Calculated properties

(101)-oriented Ta4CoP surface (P4/mcc), 5.7 Å thick film by HSEsol → vacuum work function 4.23 eV
15R-SiC, ruthenium on the silicon site (site 2 of 5), 1-in-20 replacement by DFT-PBEsol → substitutional energy 4.19 eV